Simulation summary

Crystal  System  Theory  Remark  d_min(Au–O), q = -2 [angstrom]  d_min(Au–O), q = -3 [angstrom]
monoclinic zirconium dioxide  Au interstitial (Au_i)  DD-RSH-CAM  this charge state isn't settled  2.23  2.29